{"compound": "C9H11Cu2N15", "space_group": "P-1", "method": "r2SCAN+rVV10", "density of states effective mass for electrons [mₑ]": 18, "effective conduction band density of states (300 K) [cm⁻³]": 1.9e+21, "energy separation to the next conduction band of the same spin [eV]": 0.09, "effective mass of holes [mₑ]": 5.4, "effective mass of holes within the layers [mₑ]": 5.7, "hole DOS effective mass [mₑ]": 4.7}
{"compound": "LaPtZnGa2", "space_group": "Imm2", "method": "r²SCAN", "σ_abs/V for a small spherical nanoparticle in water at λ = 400–700 nm [μm²/μm³]": 20, "σ_abs/V for a small spherical nanoparticle in water at λ = 700–1350 nm [μm²/μm³]": 4.6}